DFT results

1. TiV2Si2C5 (#156): HSE06 lowest Γ-point phonon frequency excluding acoustic modes (imaginary reported as negative) 80.18 cm^-1
2. Al3InNPAs2 (#38): PBEsol (remark: doubtful: the cell and its end members may not have kept one structure) E_mix (ref. Al4NPAs2 and In4NPAs2, both Amm2) 44.80 meV per atom
3. MnRh2Al3 (#123): rMS-RPBEl atomic volume 13.3 Å³/atom
4. ScRhIn5 (#123): r²SCAN+D3(BJ)-ATM N(E) within ~0.2 eV of E_F 0.291 states/eV per atom
5. Ca2LaTaSe6 (R-3): GAM ΔH_f -1.04 eV/atom
6. MgHfCoGa (#216): r²SCAN-L ΔH_f -0.19 eV/atom
7. Ca2Sn2GeP (#99): PET-MAD-S 1.6 (machine-learned potential) bulk modulus B_0 42 GPa
8. CoPt2 (#71): HSE06 (remark: doubtful: the run may have ended in a false, metastable or unconverged electronic or spin state) lowest Γ-point phonon frequency excluding acoustic modes (imaginary reported as negative) 93.30 cm^-1
9. Al4PAsSb2 (#25): r2SCAN lowest Γ-point phonon frequency excluding acoustic modes (imaginary reported as negative) 63.27 cm^-1
10. MgMn3STe3 (#38): PET-OMat-S (machine-learned potential) (remark: not the ground state) atomic volume 30.0 Å³/atom
11. HgSnBiAs (#24): OFR2 N(E) within ~0.2 eV of E_F 0.122 states/eV per atom
12. In3Al3NP5 (#156), +1.5% [1-100] uniaxial strain: GFN1-xTB (tight binding) atomic volume 22.5 Å³/atom